## hydroxylated monoclinic ZrO₂(-111) with 4.5 bridging OH nm⁻², reaction O-H* + Hf(OtBu)4 → O-Hf(OtBu)3* + tBuOH (Hf(OtBu)4 = tetrakis(tert-butoxo)hafnium), 1.33 nm² cell, gas at 10 Pa
transition-state theory on HSE06-D3(BJ)//r²SCAN+rVV10 results
remark: r2SCAN+rVV10 missed its lab check on sticking probabilities; includes a rearrangement of the surface
log10(r_net / s⁻¹) per site at 150 °C, competing reactions neglected: 4.1
log10(r_net / s⁻¹) per site at 250 °C, competing reactions neglected: 4.0
log10(r_net / s⁻¹) per site at 350 °C, competing reactions neglected: 4.0
log10(r_net / s⁻¹) per site at 450 °C, competing reactions neglected: 4.0

## tetragonal SnO₂ (P42/mnm) with 2.08% of the O atoms replaced by Cl (1.1×10²¹ cm⁻³), periodic array of neutral dopants, at the undoped r2SCAN lattice, site symmetry mm2, no spin-orbit coupling
r2SCAN meta-GGA results
remark: not checked against measurements; another form is close in energy, and other methods may prefer it
number of free electrons per dopant atom: 1

## Ga dangling bond with two As and one O back-bond near the Al₂O₃/cation-terminated In₀.₅Ga₀.₅As(001) interface, 0.5 Å into the In0.5Ga0.5As from interface 2, the lower cation-terminated (001) face of In0.5Ga0.5As against Al2O3, total charge 0, reaction: Ga-H → bare Ga + H in a nearby bond
r²SCAN + harmonic transition-state theory results
remark: one path at one site in one model; the bonds that change differ from those named; the products have a lower arrangement; only H's modes are counted, with one too many at the saddle; no tunnelling; not checked against measurements
deuterium kinetic isotope effect (k_H/k_D) for the backward reaction at 125 °C: 1.7
deuterium kinetic isotope effect (k_H/k_D) for the backward reaction at 400 °C: 1.3

## isolated neutral Mg–V diatomic system, lowest electronic state found, relative to the separate atoms
scalar-relativistic PBE0 results
remark: not checked against measurements
pair interaction energy at an interatomic distance of 1 Å: 64.90 eV
pair interaction energy at an interatomic distance of 1.1 Å: 42.15 eV
pair interaction energy at an interatomic distance of 1.2 Å: 27.85 eV
pair interaction energy at an interatomic distance of 1.3 Å: 18.91 eV
pair interaction energy at an interatomic distance of 1.4 Å: 13.13 eV
pair interaction energy at an interatomic distance of 1.5 Å: 9.206 eV

## amorphous InGaZnO4 (cooled at 3 K/ps), Zn atom (bonded to 4 O; 3.95 Å from the defect) at an O vacancy (charge 0; the missing O was bonded to 2 In, 1 Ga and 1 Zn; nearest metals Ga at 1.5 Å, Zn at 1.8 Å, In at 2.0 Å, In at 2.5 Å and Zn at 3.3 Å)
r2SCAN meta-GGA results
remark: not checked against measurements; a learned potential made the glass; with the core hole its sign may differ
initial-state Zn 1s binding energy relative to the average for zinc in the defect-free film: 0.33 eV
Zn 1s BE shift (initial state only, same atom, defective minus pristine): -0.15 eV

## cyclo[C(CHC)CHCHCHCHCH]* + * → cyclo[C(CC)CHCHCHCHCH]* + H* over Ru(10-15)
harmonic transition-state theory on RPBE//rev-vdW-DF2 results
log10 of the rate constant of the forward reaction in s⁻¹ at 200 °C: 4.8
log10 of the rate constant of the forward reaction in s⁻¹ at 300 °C: 6.3
log10 of the rate constant of the forward reaction in s⁻¹ at 400 °C: 7.4
log10 of the site-normalized backward rate constant in s⁻¹ at unit coverages, 300 °C: 6.5

## isolated neutral Ne–Mg diatomic system, lowest electronic state found, spin-unrestricted
scalar-relativistic Hartree-Fock results
remark: unlike r2SCAN's
net number of unpaired electrons at 0.1 Å: 4

## WF₄⁻ + NH₂ channel of dissociative attachment to WF₄(NH₂) in the gas phase
B2GP-PLYP-D3(BJ)//ωB97X-D3(BJ) results
remark: not checked against measurements
thermodynamic threshold (T = 0 K): 1.66 eV

## adsorbate-free InP(110), reaction H2O(g) → OH* + H* (dissociative adsorption; OH goes to the In atom and H to the P atom) at two top atoms that surface each other across a trough (bare In and bare P), 1.47 nm² cell
transition-state theory on RPBE//r²SCAN+rVV10 results
remark: r2SCAN+rVV10 missed its lab check on barriers
log10 reaction rate (s⁻¹ per free site, from the gas, 1 Torr, 400 °C): 0.3
log10 reaction rate (s⁻¹ per free site, from the gas, 1 Torr, 550 °C): 0.8
log10 reaction rate (s⁻¹ per free site, from the gas, 1 Torr, 700 °C): 1.1
log_10 k(400 °C) for barrier crossing by the adsorbed reactant (k in s⁻¹): 7.6
log_10 k(550 °C) for barrier crossing by the adsorbed reactant (k in s⁻¹): 8.6
log_10 k(700 °C) for barrier crossing by the adsorbed reactant (k in s⁻¹): 9.3

## gaseous Ir(CO)2⁺, singlet, cation of: dicarbonyliridium
ωB97M-V//ωB97X-D3(BJ) results
remark: a ground state's spin is unsure; the ion may have a lower form
E_el(S = 1) − E_el(S = 0): 0.09 eV

## amorphous mixed oxide of indium, gallium and zinc in the atomic proportions 2:2:1, O atom (bonded to 1 In, 2 Ga and 1 Zn at 1.82 to 2.30 Å), defect-free, quenched sample 4
LAK on r²SCAN geometries results
remark: such values missed their lab check; a learned potential made the glass
NQCC C_Q for ¹⁷O: -3.49 MHz

## a-Si₃N₄ with 4.3 NH₂/nm² and 4.3 NH/nm², reaction Hacac → acac* + H* (by O-H scission, opening one of the surface's Si-N bonds; Hacac = acetylacetone (enol)), 1.16 nm² cell
HSE06-D3(BJ)//r²SCAN+rVV10 results
remark: r2SCAN+rVV10 missed its lab check on barriers; its edge-sharing tetrahedra may be unusually reactive; one patch of a glass that a learned potential made; the slab has a lower form
transition-state energy relative to the adsorbed state: 0.44 eV
transition-state level, with the zero of energy at the separated reactants: -0.32 eV

## N in place of one Mo atom in the top plane of the Mo(100) surface, N relaxes off the site
RPBE on rescaled rev-vdW-DF2 geometries results
remark: the same calculation in rev-vdW-DF2 missed its lab check on pure metals; metastable, as the impurity lies lower away from the site
E_form(N_Mo) with respect to NH₃(g) − 3/2 H₂(g) and solid Mo: 0.00 eV
ΔE_seg (this site minus the equivalent site at 4.6 Å depth): -2.76 eV

## aqueous conversion of [RuO3(OH)(H2O)] (trigonal bipyramidal, doublet) to [RuO3(OH)] (tetrahedral, doublet), balanced by liquid water
r²SCAN-D4/SMD//B3LYP-D4 with no outer waters results
remark: not checked against measurements
standard Gibbs free energy change at 25 °C: 3.6 kJ/mol

## gas-phase reaction MoO2Cl2 + C6H5OH → MoO(OC6H5)(OH)Cl2, second reactant: a molecular model of a phenolic hydroxyl; surface modeled: an oxidised carbon mask, or a resist
ωB97M-V//ωB97X-D3(BJ) results
remark: not checked against measurements
298 K activation enthalpy for the singlet channel measured from the separated-reactant asymptote: 73.8 kJ/mol

## amorphous indium-zinc oxide (2:1 In:Zn), Zn atom (bonded to 4 O; 3.62 Å from the defect) at interstitial H (charge +1; as a hydroxyl; nearest metals In at 2.4 Å, In at 2.7 Å, In at 2.8 Å, In at 2.9 Å and In at 3.3 Å)
LAK on r²SCAN geometries results
remark: such values missed their lab check; a learned potential made the glass
⁶⁷Zn NMR quadrupolar coupling parameter C_Q: 21.2 MHz